{"compound": "LaF₃(0001)", "system": "reaction La(tfac)* + 2 F* → La vacancy + LaF2(tfac)(g) (tfac = trifluoroacetylacetonate) at a top La atom (originally bonded to 9 F), periodic surface cell, 1.33 nm² in area", "method": "HSE06-D3(BJ)//r2SCAN+rVV10", "remark": "not checked against measurements", "etch product desorption energy [eV]": 5.64}
{"compound": "HfF₄(100) with one added HfF₄ unit", "system": "reaction Hf(NMe2)2* + 2 F* → HfF2(NMe2)2(g) at the added Hf atom (originally bonded to 6 F), periodic surface cell, 1.52 nm² in area", "method": "RPBE//r2SCAN+rVV10", "remark": "not checked against measurements", "etch product desorption energy [eV]": -0.34}
{"compound": "fluorinated (0001)-oriented alpha-phase Al₂O₃, fluorine areal density 10.2×10¹⁴ cm⁻²", "system": "reaction Al(NH2)2* + F* → Al vacancy + AlF(NH2)2(g) at a top Al atom (originally bonded to 3 F and 3 O), on a reconstructed surface, cell area 1.37 nm²", "method": "ωB97M-V//r2SCAN+rVV10", "remark": "not checked against measurements; the surface has many rebuilt forms, and lower ones may exist", "etch product desorption energy [eV]": 6.34}
{"compound": "FeF3(01-12) at its fivefold site", "system": "reaction FeCl2* + F* → Fe vacancy + FeFCl2(g) at a top Fe atom (originally bonded to 5 F), 1.33 nm² cell", "method": "HSE06-D3(BJ)//r2SCAN+rVV10", "remark": "not checked against measurements; a state may be metastable", "etch product desorption energy [eV]": 3.40}
{"compound": "chlorinated monoclinic HfO2(-111), with 9.2 Cl per nm²", "system": "reaction Hf(CH3COO)2* + 2 Cl* → Hf vacancy + HfCl2(CH3COO)2(g) at a top Hf atom (originally bonded to 4 O and 3 Cl), 1.31 nm² cell", "method": "r2SCAN+rVV10", "remark": "not checked against measurements; includes the strain of a crowded layer; may include a rearrangement of the surface", "etch product desorption energy [eV]": 2.90}
{"compound": "GaF₃(011̄2), fivefold site", "system": "reaction Ga(CO)2* + 3 F* → Ga vacancy + GaF3(CO)2(g) at a top Ga atom (originally bonded to 5 F), periodic surface cell, 2.01 nm² in area", "method": "rev-vdW-DF2//r2SCAN+rVV10", "remark": "not checked against measurements; a state may be metastable", "etch product desorption energy [eV]": 2.42}
{"compound": "ScF₃(100), fivefold site", "system": "reaction Sc(C2H5)3* → Sc vacancy + Sc(C2H5)3(g) at a top Sc atom (originally bonded to 5 F), periodic surface cell, 1.62 nm² in area", "method": "ωB97M-V//r2SCAN+rVV10", "remark": "not checked against measurements; includes a rearrangement of the surface; the vacancy's form may be peculiar to r2SCAN+rVV10", "etch product desorption energy [eV]": 4.81}
{"compound": "β-ZrF₄(100) surface", "system": "reaction Zr(DME)* + 4 F* → Zr vacancy + ZrF4(DME)(g) (DME = 1,2-dimethoxyethane) at a top Zr atom (originally bonded to 6 F), periodic surface cell, 1.54 nm² in area", "method": "rev-vdW-DF2//r2SCAN+rVV10", "remark": "not checked against measurements", "etch product desorption energy [eV]": 2.82}
{"compound": "LaCl₃(101̄0)", "system": "reaction La(NMe3)* + 3 Cl* → La vacancy + LaCl3(NMe3)(g) at a top La atom (originally bonded to 8 Cl), periodic surface cell, 1.96 nm² in area", "method": "r2SCAN+rVV10", "remark": "not checked against measurements", "etch product desorption energy [eV]": 4.45}
{"compound": "clean Y₂O₃(111) surface of the bixbyite phase", "system": "reaction YCl3(N2H4)2* + 3 H* (on O) → Y vacancy holding 3 H + YCl3(N2H4)2(g) at a top Y atom (originally bonded to 5 O), periodic surface cell, 1.94 nm² in area", "method": "HSE06-D3(BJ)//r2SCAN+rVV10", "remark": "not checked against measurements; a state may be metastable", "etch product desorption energy [eV]": 6.46}
{"compound": "NiF₂(110)", "system": "reaction Ni(PMe3)2* + 2 F* → Ni vacancy + NiF2(PMe3)2(g) at a top Ni atom (originally bonded to 5 F), periodic surface cell, 1.20 nm² in area", "method": "rev-vdW-DF2//r2SCAN+rVV10", "remark": "not checked against measurements; its electronic state is in doubt", "etch product desorption energy [eV]": 3.63}
{"compound": "InF₃(011̄2)", "system": "reaction In(OH)* + 2 F* → In vacancy + InF2(OH)(g) at a top In atom (originally bonded to 6 F), periodic surface cell, 1.17 nm² in area", "method": "HSE06-D3(BJ)//r2SCAN+rVV10", "remark": "not checked against measurements", "etch product desorption energy [eV]": 5.01}
{"compound": "fluorinated m-ZrO₂(1̄11) with 18.0 F/nm²", "system": "reaction ZrH2* + 2 F* → Zr vacancy + ZrH2F2(g) at a top Zr atom (originally bonded to 6 F; already out on the surface, 6.4 Å from its lattice site), on a reconstructed surface, cell area 1.33 nm²", "method": "RPBE//r2SCAN+rVV10", "remark": "not checked against measurements; includes a rearrangement of the surface; the surface has many rebuilt forms, and lower ones may exist; the surface is metastable, as it has a lower form", "etch product desorption energy [eV]": 0.36}
{"compound": "SrF₂(111)", "system": "reaction Sr(dmae)* + F* → Sr vacancy + SrF(dmae)(g) (dmae = 2-dimethylaminoethoxide) at a top Sr atom (originally bonded to 7 F), periodic surface cell, 1.29 nm² in area", "method": "RPBE//r2SCAN+rVV10", "remark": "not checked against measurements", "etch product desorption energy [eV]": 4.53}
{"compound": "α-AlF₃(011̄2) with one extra AlF₃ formula unit", "system": "reaction Al(CF3COO)2* + F* → AlF(CF3COO)2(g) at the added Al atom (originally bonded to 5 F), periodic surface cell, 1.92 nm² in area", "method": "rev-vdW-DF2//r2SCAN+rVV10", "remark": "not checked against measurements", "etch product desorption energy [eV]": 3.76}
{"compound": "CoCl₂(101̄4) with one added CoCl₂ unit", "system": "reaction Co(N2H4)* + 2 Cl* → CoCl2(N2H4)(g) at the added Co atom (originally bonded to 4 Cl), periodic surface cell, 1.49 nm² in area", "method": "HSE06-D3(BJ)//r2SCAN+rVV10", "remark": "not checked against measurements", "etch product desorption energy [eV]": 2.19}
{"compound": "fluorine-terminated rutile SnO₂(110) at 9.3 F nm⁻²", "system": "reaction Sn(C2H5)4* → Sn vacancy + Sn(C2H5)4(g) at a top Sn atom (originally bonded to 5 O and 1 F), periodic surface cell, 1.29 nm² in area", "method": "rev-vdW-DF2//r2SCAN+rVV10", "remark": "not checked against measurements; a state may be metastable; sensitive to the slab's thickness", "etch product desorption energy [eV]": 0.96}
{"compound": "CuBr(110)", "system": "reaction Cu(NH3)2* + Br* → Cu vacancy + CuBr(NH3)2(g) at a top Cu atom (originally bonded to 3 Br), 1.78 nm² cell", "method": "rev-vdW-DF2//r2SCAN+rVV10", "remark": "not checked against measurements; a state is an ion pair, not a neutral adsorbed molecule; the whole slab distorted, so it may not be the real surface", "etch product desorption energy [eV]": 2.07}